DFT results

ferroelectric orthorhombic HfO2, V_{O}, charge -1, spin 1/2, on the O site with 4 Hf at a mean 2.18 Å, about C1 symmetry, nucleus: O with 3 Hf at 2.04 to 2.13 Å, 4.41 Å from the atom with the most spin; r²SCAN on HSE06 geometries (remark: the electron may be partly the host's own; in a test radical the isotropic part was over 25% off the all-electron value); ¹⁷O hyperfine coupling (Axx + Ayy + Azz)/3 -7.83 MHz; oxygen-17 anisotropic hyperfine constant b, defined by A∥ = a + 2b -1.95 MHz
Si(111), with one OH on each top Si atom, reaction O-H* + MoO2Cl2 → O-MoO2Cl* + HCl (first ligand exchange), 1.15 nm² surface cell; rev-vdW-DF2//r²SCAN+rVV10 (remark: r2SCAN+rVV10 missed its lab check on barriers); transition-state energy relative to the adsorbed state 0.81 eV; TS energy vs. separated reactants -0.03 eV; ΔE‡_rev (adsorbed products) 0.67 eV; overall barrier height, largest energy difference between any state and a later, higher one, counting desorption 0.81 eV
α-cristobalite SiO2(101) with 4.9 single silanols per nm², band of the bend of OH bonded to Si (the 2nd highest in wavenumber of 3 such; one mode per cell) at the reacting site after the step O-H* + Mo(NtBu)2(NMe2)2 → O-Mo(NtBu)2(NMe2)* + HNMe2, 1.6 nm² cell; DFT-PBEsol (remark: such values missed their lab check in r2SCAN+rVV10; the product may have lower forms); harm. freq. 1032 cm^-1
organosilica glass (SiCOH) with equimolar CH3 and Si (model composition Si22C22O33H66), reaction Si-O + H2O → Si-OH + H-O of one molecule with one Si-O bond, site-averaged over 3 representative bonds; r²SCAN+rVV10 (remark: this method missed its lab check on reaction energies; the glass is a bond-switching model); overall reaction energy from the free gas molecule and guest-free glass to the product (negative if downhill) -0.05 eV
the reaction SiCl3I* → SiCl3* + I* on Si-terminated C54-TiSi2(111) precovered with 8.8 Si per nm², 1.36 nm² cell; RPBE//rev-vdW-DF2; activation energy of the reverse reaction from the separately adsorbed products 1.49 eV; transition-state energy relative to the gas-phase reactant 1.04 eV
t-ZrO2 (110) slab in vacuum (P42/nmc, 4 cation layers), indices based on a 3.6 × 3.6 × 5.2 Å unit cell, bare surfaces, symmetry preserved; r²SCAN on r²SCAN+rVV10 geometries (remark: not checked against measurements; keeps its phase only while its symmetry is held); surface formation energy (mean of both faces) 2.10 J m-2; relative energy ΔE referenced to monoclinic P21/c bulk 945.9 meV per cation; absolute vacuum-level difference between the two surfaces 0.00 eV
Ga0.75Sc0.25N (wurtzite), Y content 16.7% of cation sites, fully relaxed, single Ga28Sc12Y8N48 SQS, single domain; DFT-PBEsol (remark: the same calculation in r2SCAN+rVV10 missed its lab check); piezoelectric strain coefficient d33 27.3 pm/V; piezoelectric strain coefficient d31 -10.4 pm/V; piezoelectric strain coefficient d15 -4.1 pm/V; effective piezoelectric coefficient d33,f of a clamped film along c 13.39 pm/V
the gas-phase reaction Sr(mmp)2 → Sr(mmp) + mmp, mmp: 1-methoxy-2-methyl-2-propoxo; PBE0-D3(BJ); shortest Sr-O distance to the leaving ligand in the reactant 2.264 Å; longest Sr-O bond length to the leaving ligand in the reactant 2.553 Å; total bond order to the leaving ligand (Wiberg-Mayer analysis) 0.33; total Bader charge of the departing ligand in the reactant complex -0.82 e; bond snapping energy (electronic, unrelaxed fragments) 444 kJ mol⁻¹
gaseous Al(SiH3)Cl2⁻, doublet, anion of: dichloro(silyl)aluminium; ωB97X-D3(BJ); zero-point vibrational energy 0.731 eV; lowest harmonic vibrational frequency 81 cm^-1; highest harmonic frequency 2146 cm^-1
amorphous indium gallium zinc oxide with an atomic ratio of In:Ga:Zn = 1:3:2, 12 O atoms (those within 4 Å of the defect) at an O vacancy (charge 0; the missing O was bonded to 3 In and 1 Ga; nearest metals Ga at 1.7 Å, In at 2.2 Å, In at 2.5 Å, In at 2.6 Å and Zn at 3.1 Å); DFT-r2SCAN (remark: not checked against measurements; a learned potential made the glass); mean O 1s binding energy shift in the initial-state approximation, relative to the same atoms without the defect 0.07 eV
gaseous MoCl4(NMe2), name: tetrachloro(dimethylamido)molybdenum; binary-encounter-Bethe (BEB) theory on Hartree-Fock orbitals with an ωB97M-V threshold (remark: not checked against measurements; Hartree-Fock's electronic state may differ from DFT's); maximum total EI cross section 23.6 Å²; electron ionization (EI) cross-section peak energy 74 eV
reaction Fe(CO)2(g) + e⁻ → Fe(CO)(g) + CO⁺(g) + 2e⁻; r²SCAN-D4//ωB97X-D3(BJ) (remark: not checked against measurements; a ground state's spin is unsure); 0 K thermochemical limit for the reaction 15.37 eV
HF(a) → F(a) + H(a) dissociation step on the Mo(111) facet; rev-vdW-DF2; F–H distance in the transition state, breaking bond 1.18 Å; magnitude of the TS imaginary frequency with the slab atoms held fixed 914 cm^-1; q_ads(TS), net Bader charge -0.45 e; zero-point energy correction to the forward activation energy -0.13 eV
the gas-phase reaction Pt(MeCp)Me3 + HF → PtMe3F + MeCpH; transition-state theory on PBE0-D3(BJ) (remark: not checked against measurements; the saddle lies below the separated products; the barrier from the reactants' complex may be much higher); log10 of the rate per molecule in s⁻¹ at a co-reactant partial pressure of 100 Pa and 200 °C -4.7; log10 of the rate per molecule in s⁻¹ at a co-reactant partial pressure of 100 Pa and 300 °C -2.5; log10 of the rate per molecule in s⁻¹ at a co-reactant partial pressure of 100 Pa and 400 °C -1.8
amorphous In-Ga-Zn oxide (In:Ga:Zn = 1:3:6), O atom (bonded to 1 Ga and 3 Zn; 3.25 Å from the defect) at interstitial H (charge -1; as H on metal; nearest metals Zn at 1.7 Å, Zn at 1.7 Å, Zn at 2.9 Å, Ga at 3.0 Å and Zn at 3.3 Å); DFT-r2SCAN (remark: not checked against measurements; a learned potential made the glass; usually not the lowest form at this charge; includes a lasting rearrangement of the glass; without the cell's charged background, about 0.2 eV higher per unit of positive charge; with the core hole its sign may differ); initial-state O 1s binding energy relative to the average for oxygen in the defect-free film 0.42 eV; O 1s BE shift (initial state only, same atom, defective minus pristine) 0.05 eV
B19 MoPt; r²SCAN + spin-orbit coupling (remark: not checked against measurements); electron-phonon interaction constant lambda 0.409; λtr (∥ a) 0.414; λtr along the b axis 0.570; transport EPC constant λtr (c axis) 0.385; ωln (log-averaged phonon frequency) 19.0 meV